1. cubic tantalum carbide [Fm-3m, No. 225], Cd dissolved, chemical potentials bounded by the elemental phases or spontaneous vacancy formation, competing compounds not considered: r²SCAN (remark: this method missed its lab check; this route is in doubt) equilibrium activation energy for diffusion by the Ta vacancy mechanism, relative to its most stable site (Ta-rich limit) 7.83 eV, activation energy for Ta-vacancy-mediated diffusion at equilibrium under C-rich conditions, referenced to the most stable site 7.20 eV